Simulation summary

r²SCAN predicts that a (001) slab of monoclinic Ga2Ti2O7 (P21/c) has a surface energy of 0.80 J/m².
r²SCAN predicts that tetragonal Ca7WO7 (P4/nmm) has a net moment of 0.00 μB per atom.
r²SCAN+rVV10 predicts that monoclinic Ag7Bi8As9 (P21/m) has a density of 8.81 g/cm³, an energy above competing phases of 38 meV/atom, a cohesive energy of 2.91 eV/atom and a states at Fermi level of 0.16 per eV per atom.
r²SCAN gives monoclinic La4Be2Al2O11 (C2) a net moment of 0.00 μB per atom.
r²SCAN gives cubic MoBe2 (Fd-3m) an energy of formation of -0.33 eV per atom.
a learned potential, quasi-harmonic to first order, on a structure that the potential relaxed and DFT didn't gives tetragonal La3AsS2 (I4/mmm) a thermal expansion along c at 300 K by a learned potential of 8.9 10⁻⁶/K.
the study of a defect (r²SCAN, against HSE06's band edges) predicts that Cl at an interstitial site (Cl_i) in high-pressure clinoenstatite (magnesium metasilicate) (C2/c) has a defect's formation energy in mid-gap, under the growth that favours it of 5.86 eV and a mid-gap cost of interstitial Cl from its element of 4.66 eV.
HSE06+D3 predicts that orthorhombic Cs2LiGaAs2 (Cmce) has a volume of 26.6 Å³ per atom.
r²SCAN+U predicts that monoclinic CaV2O4 (P21/c) has a density of 4.61 g/cm³ and an energy above competing phases of -72 meV/atom.
rev-vdW-DF2 gives trigonal bismuth telluroiodide (P3m1) a density of 6.70 g/cm³ and an energy above competing phases of -29 meV/atom. In the lab, it shows a density of 6.91 g/cm³.
r²SCAN gives the (011) surface of Ba3B2N4 (P212121) a surface energy of 0.61 J/m².
HSE predicts that triclinic vanadium pentoxide (P1) has a theoretical band gap of 2.67 eV. When V2O5 (Pmmn) is measured, the band gap is 2.17 eV.
r²SCAN predicts that cubic WCo2Zn (Fm-3m) has a shear modulus of 110 GPa and a Young's modulus of 286 GPa.
r²SCAN gives tetragonal LuSiO3 (P41212) a net moment of 0.00 μB per atom.
evGW0 predicts that orthorhombic Mg2SeS (Pmmn) has a theoretical band gap of 4.66 eV.
the study of adsorption in HSE06 (starting from r²SCAN's structures) predicts that a (010) slab of orthorhombic Ti2BO (Cmcm) has an adsorption energy of H by HSE06 of 0.05 eV.
r²SCAN+U predicts that monoclinic Ba2YFeO5 (P21/c) has a net moment of 0.00 μB per atom.
r²SCAN predicts that tetragonal CsZr2N3 (I4/mmm) has a shear modulus of 67 GPa and a Young's modulus of 175 GPa.
HSE gives tetragonal Mg2ZnBeTe4 (I-4) a theoretical band gap of 3.10 eV.
r²SCAN+U+rVV10 gives monoclinic CuCr2O6(OH)2 (P21/c) a largest atomic moment of 0.70 μB, a magnetisation of 0.00 T and a lead of parallel spins over the best other order of -7 meV per magnetic atom.
rev-vdW-DF2 gives rhombohedral gallium monoxide (R-3m) a density of 5.40 g/cm³ and an energy above competing phases of 146 meV/atom.
r²SCAN+rVV10 gives a (001) slab of orthorhombic Cs2Mg2CdS4 (Ibam) (remark: may be polar) a surface energy of 1.10 J/m².
the study of doping limits (r²SCAN, against HSE06's band edges) predicts that Zn2GeO4 (R-3) has a p-type doping limit above the valence-band top of 1.39 eV and a n-type doping limit below the conduction-band bottom of -0.79 eV.
r²SCAN gives orthorhombic Y2Hf3 (Pbcm) a density of 8.79 g/cm³, an energy above competing phases of 39 meV/atom, a cohesive energy of 5.43 eV/atom and a states at Fermi level of 0.73 per eV per atom.